Within r2SCAN, Li2TlAsSe2S2 (space group Fmm2, orthorhombic) is found to have a hole mass (harmonic mean over directions) of 0.502 m_e, a shear modulus (Hill average) of 13.11 GPa, a Young's modulus (Hill average) of 33.93 GPa, a highest zone-centre vibration of the computed cell of 400.8 cm⁻¹, an energy of mixing from Li2TlAsS4 and Li2TlAsSe4 in the I-42m structure of 3.199 meV/atom and a Poisson's ratio (Hill average) of 0.294.

Within HISS, TiPtAu7 (space group Imm2, orthorhombic) is found to have a calculated band gap of 0.00 eV.

A neutral tellurium-on-sulfur antisite defect (site 2 of 3) in Pb2Cd2S3Te (space group Pm, monoclinic) (periodic cell with 32 atoms) was studied in r2SCAN, where its mean outward shift of the defect site's first shell of neighbours equals 0.224 Å and its largest shift of a host atom equals 0.254 Å.

The (100) surface of Ga-III (space group I4/mmm) (11.2 Å film) was studied in HSE12s (remark: doubtful: it includes the strain energy of another functional's geometry), where its surface energy equals 0.53 J/m². As measured, Ga (Cmce) has a mean surface energy of 0.77 J/m² (293 K).